Calculated properties

m-zirconia, C_O defect, on the O site with 4 Zr neighbours at a mean 2.21 Å, net spin 0 μB at charge 0 and 1 μB at charge -1, in a metastable form at charge 0 | DD-r2SCAN (remark: one charge is never the lowest (negative U); a lower electronic state was found; such values missed their lab check) | vertical optical transition energy for electron ionization at q = -1 4.98 eV
silicon-I, Cᵢ defect, net spin 0 μB at charge 0 and 1 μB at charge -1 | r²SCAN (remark: such energies were too low in their lab check) | vertical optical transition energy for electron ionization at q = -1 0.21 eV | vertical emission energy for radiative hole capture at charge state -1 0.56 eV | vertical photoionization energy for hole emission from charge state 0 0.76 eV
wurtzite AlN (space group P63mc), interstitial O, net spin 0 μB at charge 0 and 1 μB at charge -1 | r²SCAN (remark: one charge is never the lowest (negative U); such energies were too low in their lab check) | vertical optical transition energy for electron ionization at q = -1 4.08 eV | vertical emission energy for radiative hole capture at charge state -1 0.82 eV
α-alumina (space group R3̄c), (Hᵢ–Ga_Al) defect complex, net spin 0 μB at charge +1 and 1 μB at charge 0, in a metastable form at charge +1 | r²SCAN (remark: one charge is never the lowest (negative U); such energies were too low in their lab check) | vertical optical transition energy for electron ionization at q = 0 6.15 eV | vertical emission energy for radiative hole capture at charge state 0 1.01 eV
beta-gallium oxide (space group C2/m), (Oᵢ–Hᵢ) defect complex, net spin 1 μB at charge +2 and 0 μB at charge +1 | HISS (remark: the pair isn't bound at some charges; the host also self-traps holes; such values missed their lab check) | vertical photoionization energy for hole emission from charge state +2 3.29 eV
monoclinic hafnium oxide, (V_O–Ca_Hf) defect complex, on the O site with 3 Hf neighbours at a mean 2.08 Å, net spin 1 μB at charge -1 and 0 μB at charge -2, in a metastable form at charge -2 | HSE06 (remark: such energies were too low in their lab check) | vertical optical transition energy for electron ionization at q = -2 1.68 eV